Simulation summary

## ScAl3O6 in Cm
DFT (PBEsol) results
remark: doubtful
electron effective mass: 1.56 mₑ

## monoclinic Bi2Sb2SeTe5 in Pm
r²SCAN+D3(BJ) results
electron effective mass: 0.11 mₑ